Simulation summary

Crystal & Space group & Theory & Remark & Result \\
\hline
IrNb on a HfO$_{2}$ substrate & - & DFT-r2SCAN & a learned potential made the glass & work function of the parted electrode 3.87 eV; unrelaxed work of separation 3.32 J/m² \\
C2/m Ni3Sn4(100) on P63/mmc Ru(10-10) & - & r²SCAN+rVV10 & - & work of separation 3.76 J/m²; shortest distance across 2.32 Å; contact potential -0.533 eV \\
Sn$_{2}$Mg$_{2}$Sb$_{3}$N & C2 & DFT-r2SCAN & - & volume 27.7 Å³ per atom \\
SrSn$_{2}$As$_{2}$(0001) [R$\bar{3}$m] on an Ag$_{2}$BaSnS$_{4}$(100) [I222] substrate & - & r²SCAN+rVV10 & - & shortest distance across 3.13 Å; interface dipole -0.499 eV \\
MgB$_{2}$(0001) [P6/mmm] on an InSe(0001) [P$\bar{6}$m2] substrate & - & r²SCAN+rVV10 & - & shortest distance across 2.44 Å; interface dipole -1.01 eV \\
NaCl(110) [Fm$\bar{3}$m] on a SnO$_{2}$(110) [P4$_{2}$/mnm] substrate & - & r²SCAN+rVV10 with HSE06 band edges & - & valence offset (film less substrate) 0.121 eV; conduction offset (film less substrate) 3.95 eV \\
ZrB$_{2}$(11$\bar{2}$0) [P6/mmm] on a Nb$_{5}$Se$_{4}$(110) [I4/m] substrate & - & r²SCAN+rVV10 & - & work of separation 2.22 J/m²; shortest distance across 2.23 Å; contact potential 0.337 eV \\
P2/c ZnWO4(110) on Cmc21 BaMgF4(010), fit 2 & - & r²SCAN+rVV10 & - & work of separation 0.439 J/m²; shortest distance across 2.22 Å; interface dipole 0.936 eV \\
Al(111) [Fm$\bar{3}$m] on an Ag$_{3}$PS$_{4}$(010) [Pmn2$_{1}$] substrate & - & r²SCAN+rVV10 & - & shortest distance across 2.46 Å; interface dipole -0.686 eV \\
AuSn(10$\bar{1}$1) [P6$_{3}$/mmc]/BaSe(100) [Fm$\bar{3}$m] contact & - & r²SCAN+rVV10 with HSE06 band edges & this method failed a lab check: a barrier's change between two metals on one substrate & electron barrier 0.980 eV; hole barrier 1.69 eV \\
FeP$_{2}$(010) [Pnnm] on a CdCN$_{2}$(01$\bar{1}$2) [R$\bar{3}$m] substrate & - & r²SCAN+rVV10 with HSE06 band edges & - & valence offset (film less substrate) 0.395 eV; conduction offset (film less substrate) -1.59 eV \\
Mo$_{2}$N(001) [I4$_{1}$/amd]/LuNiSb(110) [F$\bar{4}$3m] contact & - & r²SCAN+rVV10 with HSE06 band edges & this method failed a lab check: a barrier's change between two metals on one substrate & electron barrier 0.377 eV; hole barrier -0.0333 eV \\
YOI on SnS & - & r²SCAN+rVV10 with HSE06 band edges & this method failed a lab check: barrier for holes & hole barrier from the lower sheet into the upper 1.84 eV \\
amorphous Ga0.8Sr0.2O1.4 on GaN & - & dielectric-dependent PBE0 & a learned potential made the glass & calculated insulator gap 5.16 eV \\
ScSr on a SiO$_{2}$ substrate & - & DFT-r2SCAN & a learned potential made the glass & effective work function 2.93 eV; work function of the parted electrode 2.49 eV; unrelaxed work of separation 3.58 J/m² \\
Tb(0001) [P6$_{3}$/mmc] on an InGaSb$_{2}$(112) [P$\bar{4}$m2] [zincblende (110)] substrate & - & r²SCAN+rVV10 & this method failed a lab check: work of separation & work of separation 2.07 J/m² \\